DFT results

Calculations on K2AgSb (potassium silver antimonide) [Cmcm] with r2SCAN+rVV10 yield an electron effective mass along the c axis of 0.20 mₑ, an electron mass parallel to the a-axis of 0.74 mₑ and an electron mass parallel to the b-axis of 0.97 mₑ.